Computed values

(11-20) Pd3Au2In2Sn surface [No. 160], slab thickness = 6.6 Å | PET-OMAD-S (machine-learned potential) | surface energy 0.98 J/m²
(0001) MnPt3 surface [No. 194], slab thickness = 9.0 Å | r²SCAN | surface energy 1.65 J/m²
(010) TaV5C6 surface [No. 12], slab thickness = 4.4 Å | GGA-PBEsol | surface energy 3.50 J/m²
MgHfZrPd [P4mm], (110) surface, 11.5 Å film | HISS (remark: doubtful: it includes the strain energy of another functional's geometry) | surface energy 1.71 J/m²
(100) BaAg2GeS4 surface [No. 23], slab thickness = 10.0 Å | GGA-PBEsol (remark: doubtful: a label or description may not fit the structure that was computed) | surface energy 0.35 J/m²
(100) Pd3Ni surface [No. 139], slab thickness = 5.7 Å | HSE03 (remark: doubtful: it includes the strain energy of another functional's geometry) | surface energy 1.27 J/m²
(110) Ir2ZnGa surface [No. 123], slab thickness = 12.7 Å | HISS (remark: doubtful: it includes the strain energy of another functional's geometry) | surface energy 2.27 J/m²
(100) TiVAs surface [No. 129], slab thickness = 8.9 Å | MS0 (remark: doubtful: it includes the strain energy of another functional's geometry) | surface energy 2.15 J/m²
(010) Zn2SeTe surface [No. 8], slab thickness = 8.3 Å | MACE-MPA-0+D3(BJ) (machine-learned potential) | surface energy 0.45 J/m²
(11-20) FeCoNi3 surface [No. 160], slab thickness = 7.4 Å | PET-OMat-S (machine-learned potential) | surface energy 2.41 J/m²
(11-20) Hf2TaC2N surface [No. 156], slab thickness = 8.0 Å | HSE06 (remark: doubtful: it includes the strain energy of another functional's geometry) | surface energy 3.39 J/m²
Rh4NiIn5 [P4/mmm], (101) surface, 9.2 Å film | r2SCAN+rVV10 | surface energy 2.14 J/m²
(001) CaCO3 surface [No. 2], slab thickness = 6.2 Å | MACE-MPA-0 (machine-learned potential) | surface energy 0.39 J/m² [experiment: CaCO3 (R-3c): surface energy = 0.23 J/m² (single crystal, solid-vapour)]
Mg3V2O8 [R-3m], (0001) surface, 4.6 Å film | HSE06 | surface energy 2.01 J/m²
(001) Pb4S3Se surface [No. 11], slab thickness = 11.9 Å | HSE06 | surface energy 0.11 J/m²
(111) RhIn2 surface [No. 225], slab thickness = 14.5 Å | LDA+SOC (remark: doubtful: it includes the strain energy of another functional's geometry) | surface energy 1.01 J/m²
NaReO4 [I41/a], (101) surface, 9.8 Å film | AM05 | surface energy 0.16 J/m²
(110) FeCo2Pt5Ni2 surface [No. 10], slab thickness = 6.9 Å | HSE06 (remark: doubtful: it includes the strain energy of another functional's geometry) | surface energy 1.97 J/m²
(100) CaAg2GaS4 surface [No. 121], slab thickness = 6.8 Å | HSE06 (remark: doubtful: it includes the strain energy of another functional's geometry) | surface energy 0.32 J/m²
LaBrI2 [P21/m], (010) surface, 11.4 Å film | GGA-PBEsol | surface energy 0.30 J/m²
(100) V10Mn surface [No. 12], slab thickness = 6.9 Å | HSE06 (remark: doubtful: it includes the strain energy of another functional's geometry) | surface energy 2.98 J/m²
(100) Sc2CoSi2 surface [No. 127], slab thickness = 15.2 Å | r2SCAN+rVV10 | surface energy 2.04 J/m²
YZrBi [I4/mmm], (100) surface, 6.4 Å film | r2SCAN+SOC (remark: doubtful: it includes the strain energy of another functional's geometry) | surface energy 1.26 J/m²
(100) HfTiB4 surface [No. 119], slab thickness = 6.4 Å | r²SCAN | surface energy 3.80 J/m²